With r²SCAN+rVV10, we obtain for rhombohedral Sr3V2O8 (01-12) on cubic Si (110) a work per unit area to separate the interface into two free surfaces of 1.36 J m⁻², a closest atomic contact across the interface of 1.75 Å and an interfacial dipole of -2.25 eV.

Calculations on Pt (111) on top of Zr-terminated orthorhombic perovskite-structured CaZrO3 (010) with r²SCAN+rVV10 (remark: this method failed a lab check: a work of adhesion's change between two substrates) yield a reversible work per unit area to separate the interface into two free surfaces of 1.61 J m⁻², an effective work of adhesion min(W_sep, 2γ_metal) of 1.61 J m⁻² and an equilibrium wetting angle θeq of 103 °.

With DFT (r2SCAN), we obtain for Ni3Si on Si(001) a γ_int of 0.800 J m⁻².

With r²SCAN+rVV10 with HSE06 band edges, we obtain for SnS on PdSe2 a barrier height for electrons going from PdSe2 to SnS of 0.555 eV.

With r²SCAN+rVV10, we obtain for rhombohedral Y6WO12 (11-20) on cubic Si (110) a work per unit area to separate the interface into two free surfaces of 1.33 J m⁻², a closest atomic contact across the interface of 1.66 Å and an interfacial dipole of -2.27 eV.

With r²SCAN+rVV10, we obtain for Rh(111) on TiO2(110) (brookite structure) (remark: this method failed a lab check: a work of adhesion's change between two substrates) a reversible work per unit area to separate the interface into two free surfaces of 1.24 J m⁻², an effective work of adhesion min(W_sep, 2γ_metal) of 1.24 J m⁻² and an equilibrium wetting angle θeq of 122 °.

With r²SCAN+rVV10 with HSE06 band edges, we obtain for R-3 Mo3Te4(10-11) on P63mc AlN(11-20) (remark: this method failed a lab check: a barrier's change between two metals on one substrate) an electron injection barrier of 3.40 eV and a hole injection barrier of 2.24 eV.

Calculations on Li on InAlAs2 (001) with DFT (r2SCAN) yield a γ_int of -2.60 J m⁻².

Calculations on tetragonal CdZnTe2 (100) [zincblende (110)] covered by rhombohedral Ti2O3 (0001) with r²SCAN+rVV10 with HSE06 band edges (remark: this method failed a lab check: a barrier's change between two metals on one substrate) yield an electron injection barrier of 0.232 eV and a hole injection barrier of 1.30 eV.

With r²SCAN+rVV10, we obtain for cubic Xe (111) on hexagonal MoSe2 (0001) a work per unit area to separate the interface into two free surfaces of 0.165 J m⁻², a closest atomic contact across the interface of 3.95 Å and an interfacial dipole of -0.0986 eV.

With HSE06 with spin-orbit coupling where it matters, at 300 K, we obtain for ZnCdGe2P4 (I-4, tetragonal) a density of states effective mass for electrons mde with the HSE06 hybrid functional of 0.43 m0.

With r²SCAN+rVV10, we obtain for Pm-3m YMg(110) on P63/mmc Ti(10-11) a work per unit area to separate the interface into two free surfaces of 2.91 J m⁻², a closest atomic contact across the interface of 2.90 Å and a work function difference (YMg minus Ti) of -0.254 eV.

With r²SCAN with HSE06 band edges, we obtain for Cr3Si on SiGe (100) an electron injection barrier of 0.710 eV and a hole injection barrier of 0.324 eV.

Calculations on a vertical MoTe2/MoTeS heterostructure of monolayers with r²SCAN+rVV10 with HSE06 band edges yield a barrier height for electrons going from MoTeS to MoTe2 of 0.881 eV.

Calculations on monoclinic LaVO4 (001) on orthorhombic RuSb2 (010) with r²SCAN+rVV10 yield a work per unit area to separate the interface into two free surfaces of 0.399 J m⁻², a closest atomic contact across the interface of 2.09 Å and an interfacial dipole of -0.301 eV.

With HSE06+SOC, we obtain for the InP0.625As0.375/InP0.0625As0.9375 interface on a (110) In0.875Al0.125As substrate a barrier height for electrons going from InP0.625As0.375 to InP0.0625As0.9375 of -0.168 eV, a barrier height for holes going from InP0.625As0.375 to InP0.0625As0.9375 of -0.228 eV, a computed energy gap of InP0.625As0.375 of 0.778 eV and a computed energy gap of InP0.0625As0.9375 of 0.382 eV.